First-principles data

[TM] Sb5Se8 (space group F-43m): density of states within about 0.4 eV of the Fermi level = 0.212 states/eV per atom
[DFT (PBEsol)] Zn4LaMg2 (space group I4/mmm), neutral Mg-site vacancy (VMg), supercell of 28 atoms: density of states within about 0.4 eV of the Fermi level = 0.473 states/eV per atom
[HISS] ordered PtS0.2SeTe0.8 (space group P3m1), Bi-for-Se substitution (BiSe) (site 2 of 5), substitution level 1/15: density of states within about 0.4 eV of the Fermi level = 0.203 states/eV per atom
[r2SCAN+rVV10] ZrNbCu2Si4 (space group P4mm), neutral Si-on-Cu antisite, 32-atom cell: density of states within about 0.4 eV of the Fermi level = 0.241 states/eV per atom
[r2SCAN+SOC] Rh5Sc2B2Si (space group P4/mbm), C-for-B substitution (CB), substitution level 1/8: density of states within about 0.4 eV of the Fermi level = 0.259 states/eV per atom
[BEEF-vdW] ordered Ta1.5Nb0.5V3Si3 (space group Amm2), W-for-Ta substitution (W_Ta) (next to 5 Si, 2 Ta and 8 V), substitution level 1/6: density of states within about 0.4 eV of the Fermi level = 0.738 states/eV per atom
[r2SCAN meta-GGA] WRh3 (space group P63/mmc), Sr substituting for Rh, 5.56% Sr: density of states within about 0.4 eV of the Fermi level = 0.737 states/eV per atom
[DFT (PBEsol)] VTi3Hf2N6 (space group Pm), B-for-N substitution (B_N) (next to 2 Hf, 2 Ti and 2 V), substitution level 1/12: density of states within about 0.4 eV of the Fermi level = 0.435 states/eV per atom, net spin moment of the cell = 0.000 μB, largest spin moment on one atom = 0.000 μB